Calculated properties

* yttrium orthovanadate (YVO4) [Cmcm, no. 63]: PBEsol+U computed largest energy gap near the Fermi level 3.455 eV, computed E_gap (HOMO-LUMO) 3.455 eV; vs measured: YVO4 (I41/amd): band gap 3.7 eV (host lattice of activated phosphor)